With r²SCAN, we obtain for trigonal Pd2NiTe2 (10-11) (space group P321) (non-spin-polarized) a work function of 4.65 eV.

With LDA, we obtain for rhombohedral Ti4C3N (01-18) (space group R-3m) a work function of 4.22 eV.

With r²SCAN, we obtain for hexagonal Ga2Mo (11-21) (space group P6_222) a work function of 4.45 eV.

Calculations on the (10-2) surface of CuAsF6 (space group C2/m) with r²SCAN yield a work function of 6.22 eV.

With r2SCAN+rVV10, we obtain for trigonal KSi2 (0001) (space group P-3m1) a work function of 1.82 eV.

With r²SCAN, we obtain for the (100) surface of V6TcRu (space group I4/mmm) a work function of 4.70 eV.

With r2SCAN+D4, we obtain for monoclinic LuTe3 (001) (space group P2_1/m) a work function of 6.19 eV.

Calculations on tetragonal Ni2ThSi2 (102) (space group I4/mmm) (non-spin-polarized) with r²SCAN yield a work function of 4.22 eV.

With r²SCAN, we obtain for orthorhombic RhNi2Ge3 (001) (space group Cmmm) (non-spin-polarized) a work function of 4.85 eV.

With r²SCAN, we obtain for the (21-30) surface of MgPt2Si (space group P63/mmc) a work function of 4.40 eV.

With r²SCAN, we obtain for tetragonal ZnCu4AgO8 (110) (space group I-4m2) a work function of 5.65 eV.

With r²SCAN, we obtain for the (221) surface of Os2VGa (space group Fm-3m) a work function of 4.37 eV.

With r2SCAN+rVV10, we obtain for orthorhombic Cu3La (150) (space group Immm) a work function of 3.31 eV.

Calculations on orthorhombic PtCa2Si3 (012) (space group Fmmm) with r²SCAN yield a work function of 3.85 eV.

With r²SCAN, we obtain for rhombohedral NiFe3Zr2 (21-31) (space group R-3m) a work function of 3.67 eV.

With r²SCAN, we obtain for cubic PtNi3N (310) (space group Pm-3m) a work function of 4.87 eV.

Calculations on orthorhombic AgBa2Si3 (001) (space group Fddd) with r²SCAN yield a work function of 1.69 eV.

Calculations on tetragonal TiHf2Ge2 (221) (space group P4/mbm) with r²SCAN yield a work function of 4.07 eV.

Calculations on tetragonal Sn2Co (101) (space group I4/mcm) with r²SCAN yield a work function of 4.33 eV.

Calculations on tetragonal V2TaHfNaGe2O (001) (space group P4/nmm) with r²SCAN yield a work function of 1.57 eV.

With r²SCAN, we obtain for the (110) surface of Co3SiN4 (space group Pmn21) a work function of 5.02 eV.

Calculations on monoclinic BiTeSe4 (10-2) (space group P2/m) with optB86b-vdW yield a work function of 5.16 eV.

With r2SCAN+rVV10, we obtain for the (0001) surface of Y2Cu2O2(OH)SeS (space group R-3m) a work function of 1.37 eV.

With r²SCAN, we obtain for rhombohedral Ru4WZrLu2 (11-20) (space group R-3m) a work function of 4.02 eV.

With r²SCAN, we obtain for the (103) surface of YMoN2 (space group Pnma) a work function of 3.77 eV.

With r²SCAN, we obtain for trigonal Th2YN2 (01-12) (space group P-3m1) a work function of 2.59 eV.

Calculations on the (010) surface of Y2AlSi2 (space group Immm) with r²SCAN yield a work function of 4.22 eV.

With r²SCAN, we obtain for orthorhombic Ga2Pt3GeSi3 (021) (space group Pmmn) a work function of 4.76 eV.

With r2SCAN+rVV10, we obtain for orthorhombic Ir2CaB2 (101) (space group Fddd) a work function of 4.49 eV.

Calculations on orthorhombic FeB (010) (space group Cmcm) with r²SCAN yield a work function of 4.43 eV. Experiment gives FeB (Pnma) a work function of 3.6 eV.

Calculations on the (211) surface of La2InGe2 (space group P4/mbm) with r²SCAN yield a work function of 3.39 eV.

Calculations on tetragonal AlNbCo2 (100) (space group I4/mmm) with r²SCAN yield a work function of 4.51 eV.